We ran r2SCAN+rVV10 on a surface Rh atom (bonded to 9 Rh, and to Cl of the adsorbate; level with the adsorbate-free surface's top heavy atom; one of 5 alike) beside reacted SiCl4 (split into Cl3Si (on Rh) and Cl (on Rh)) on adsorbate-free Rh(111) (θ = 1.01 nm⁻²) (remark: other products may be lower) and found that its shortest Rh–Rh bond length is 2.62 Å, its longest Rh–Rh bond is 2.76 Å and its length of the Rh-Cl bond to the adsorbed species is 2.43 Å.